Experimentally, PtMn (P4/mmm) has an ordered moment of 4.3 μB (for Mn, atomically ordered). With r²SCAN-L, we obtain for PtMn (space group Pm-3m) (remark: not the ground state) a density of electronic states g(E) within roughly 0.2 eV on either side of the Fermi level of 0.499 states/eV per atom, an average electron speed at the Fermi level of 6.746 10⁵ m/s, a degree of spin polarisation around E_F of -34.36 % and a maximum spin magnetic moment on a single atom of 4.039 μ_B.